HSE06 predicts that ordered GaGeTe0.5S0.5 in P2/m, No. 10 (remark: doubtful: it includes the strain energy of another functional's geometry) has an energy of mixing from GaGeTe and GaGeS in the R-3m structure of -3.124 meV/atom.
LDA predicts that ordered GaGeTe0.75S0.25 in Pm, No. 6 has an energy of mixing from GaGeTe and GaGeS in the R-3m structure of 8.107 meV/atom.